Computed values

crystal & theory & remark & result \\
\hline
isolated F adatom on Cu(100) & transition-state theory on PBEsol with r2SCAN+rVV10's prefactor & the same calculation in r2SCAN+rVV10 missed its lab check on barriers; only a scale, as the barrier is under 3 kT & hopping rate per path in the easiest direction at 25 °C 5.5e+11 s⁻¹; hopping rate per path in the easiest direction at 100 °C 7.3e+11 s⁻¹; hopping rate per path in the easiest direction at 250 °C 1e+12 s⁻¹; hopping rate per path in the easiest direction at 400 °C 1.2e+12 s⁻¹ \\
a single Mo adatom on Mo(100) & transition-state theory on RPBE with PBEsol's prefactor & the same calculation in r2SCAN+rVV10 missed its lab check on barriers; probably depends on the cell's size & hopping rate per path in the easiest direction at 25 °C 3.5e-18 s⁻¹; hopping rate per path in the easiest direction at 100 °C 3.7e-12 s⁻¹; hopping rate per path in the easiest direction at 250 °C 2.7e-05 s⁻¹; hopping rate per path in the easiest direction at 400 °C 0.17 s⁻¹ \\
isolated Ni adatom on Ru(0001) & transition-state theory on r2SCAN+rVV10 & this method missed its lab check on barriers & hopping rate per path in the easiest direction at 25 °C 1.7e+08 s⁻¹; hopping rate per path in the easiest direction at 100 °C 1.3e+09 s⁻¹; hopping rate per path in the easiest direction at 250 °C 1.2e+10 s⁻¹; hopping rate per path in the easiest direction at 400 °C 4.4e+10 s⁻¹ \\
one Ru adatom on strained W(110) (εxx = εyy = +1.5%) & transition-state theory on RPBE with r2SCAN+rVV10's prefactor & not checked against measurements & hopping rate per path in the easiest direction at 25 °C 0.045 s⁻¹; hopping rate per path in the easiest direction at 100 °C 24 s⁻¹; hopping rate per path in the easiest direction at 250 °C 31000 s⁻¹; hopping rate per path in the easiest direction at 400 °C 1.6e+06 s⁻¹ \\
single Ti adatom on 1 ML pseudomorphic Ti/Ta(110) & transition-state theory on PBEsol & not checked against measurements; functionals disagree on its spin; the added element's arrangement is assumed; only a scale, as the barrier is under 3 kT & hopping rate per path in the easiest direction at 250 °C 1.6e+11 s⁻¹; hopping rate per path in the easiest direction at 400 °C 2.9e+11 s⁻¹ \\
single Cu adatom on one layer of pseudomorphic Ru on Rh(111) & transition-state theory on RPBE with PBEsol's prefactor & not checked against measurements; the added element's arrangement is assumed & hopping rate per path in the easiest direction at 25 °C 4.5e+10 s⁻¹; hopping rate per path in the easiest direction at 100 °C 9.7e+10 s⁻¹ \\